## amorphous In-Ga oxide (In:Ga = 3:1), O atom (bonded to 3 In and 1 Ga; to 2 In and 2 Ga without the defect; 2.82 Å from the defect) at interstitial H (charge -1; as a hydroxyl; nearest metals Ga at 2.3 Å, In at 2.6 Å, In at 2.8 Å, Ga at 3.0 Å and In at 3.3 Å)
r2SCAN results
remark: not checked against measurements; a learned potential made the glass; the structure isn't a minimum in HSE06; it may ionize in a larger cell; metals trap two of the electrons, and in HSE06 such forms are almost never as stable as charge +1; includes a lasting rearrangement of the glass; without the cell's charged background, about 0.2 eV higher per unit of positive charge; with the core hole its sign may differ
initial-state O 1s binding-energy shift (relative to its element's mean in the defect-free film): -0.11 eV
initial-state O 1s binding-energy shift (relative to the same atom without the defect): -0.36 eV

## a-InZnO (In:Zn = 2:1), O atom (bonded to 2 In and 2 Zn; 3.18 Å from the defect) at interstitial H (charge -1; as H on metal; nearest metals In at 1.9 Å, In at 2.0 Å, Zn at 2.5 Å, Zn at 2.8 Å and In at 3.0 Å)
LAK on r²SCAN geometries results
remark: such values missed their lab check; a learned potential made the glass; usually not the lowest form at this charge; the sign means little, as η is near 1
quadrupole coupling C_Q of ¹⁷O: -0.93 MHz

## YAl3N4 (space group Cm, monoclinic), Nb_Y center, ordered alloy
DD-RSH-CAM results
highest stable charge: 2 e
lowest stable charge: 0.00 e

## AlHI2* dissociating to AlHI* + I* on Al/Cu-terminated η2-CuAl(001) (b < c < a)
rev-vdW-DF2 results
remark: this method missed its lab check
activation barrier from the adsorbed reactant: 0.12 eV
energy of the transition state relative to the gas-phase reactant: -2.18 eV

## H-terminated 4H-SiC(000-1) (one H per surface C atom), etch step (*Si)CH3 + *Si-H → *Si-*Si + CH4(g) (CH4 leaving, with a neighbour's H; once the site has reacted with 2 H2), cell area 0.98 nm²
rev-vdW-DF2//r²SCAN+rVV10 results
remark: r2SCAN+rVV10 missed its lab check on barriers; may include the relief of strain in an etched pit; on the hexagonally stacked one of this polytype's two terraces; other bonds change too
reverse barrier (from the adsorbed products): 2.31 eV

## decomposition of surface-bound HCOOH to surface-bound HCOO and H on Ru(0001) with 9.8 coadsorbed O atoms per nm², supercell area of 1.02 nm²
RPBE//rev-vdW-DF2 results
remark: any barrier to entering the layer is left out
energy of the transition state relative to the gas-phase reactant: 0.68 eV

## HfZrO4 (space group Pc), Ta on Hf's site next to a vacancy of O, polar orthorhombic phase, Hf and Zr in alternate (001) planes, charge -2, spin 1/2, on the O site with 1 Hf and 2 Zr at a mean 2.11 Å, about C1 symmetry, nucleus: O with 2 Zr at 2.03 to 2.16 Å and 1 Hf at 2.09 Å, 3.61 Å from the atom with the most spin
r²SCAN on HSE06 geometries results
remark: in a test radical the isotropic part was over 25% off the all-electron value
isotropic ¹⁷O hyperfine coupling a: -7.70 MHz
axial ¹⁷O hyperfine coupling b (A∥ = a + 2b): -2.41 MHz

## gas-phase protolysis Ni(CH2CHCH2)Cp + PH3 → Ni(PH2)Cp + CH3CHCH2
PW6B95-D3(BJ)//ωB97X-D3(BJ) results
remark: the same calculation in ωB97M-V missed its lab check on activation energies
activation enthalpy at 298 K (from separated reactants, singlet path): 71.0 kJ/mol

## (101) face of alpha-cristobalite SiO2 carrying 4.9 hydroxyls per square nanometre as single silanols, C atom (in C12H14Y; bonded to 3 C and Y; one of 2 alike) of the adsorbed product of the step O-H* + Y(MeCp)3 → O-Y(MeCp)2* + MeCpH, coverage 0.61 × 10¹⁴ cm⁻²
r²SCAN ΔSCF on r²SCAN+rVV10 geometries results
remark: not checked against measurements; the product may have lower forms
core-level C 1s binding-energy shift (relative to C bonded to 3 C and Y in gaseous Y(MeCp)3): -0.27 eV
initial-state part of the C 1s shift (relative to C bonded to 3 C and Y in gaseous Y(MeCp)3): 0.19 eV
final-state (screening) part of the C 1s shift (relative to C bonded to 3 C and Y in gaseous Y(MeCp)3): -0.46 eV

## Si(100)-(2×1), with one NH2 and one H on each dimer, and every NH2 on the same side of the row, Al atom (bonded to O and 2 C, and to N of the surface) of intact adsorbed AlMe2(OiPr), coverage 0.85 per nm²
PBEsol ΔSCF on r²SCAN+rVV10 geometries results
remark: its lab check passed, but had no case like this; its calibration, in a metal, may not carry over
core-level Al 2p3/2 binding energy (from the vacuum level of the adsorbate-free surface, calibrated to one measured line): 76.67 eV

## intermediate in the aqueous cleavage of the Si-O bond of Si(CH2OH)(OH)2-OSiH3 (a cluster model of a low-k film or a silane's monolayer) by acid hydrolysis with H3O⁺, 3 further explicit waters, etchant at 1 mol/L, associative path; at this point: adduct
B3LYP-D4/C-PCM results
Si-O distance (bond to the leaving group): 1.869 Å

## IrAl (space group Pm-3m, cubic), Ag_Ir center
r2SCAN results
Bader charge of Ag: -0.98 e
magnetic moment of Ag: 0 μB
relaxation volume: 4.1 Å³
shortest Ag-Al distance: 2.60 Å
shortest Ag-Ir distance: 3.02 Å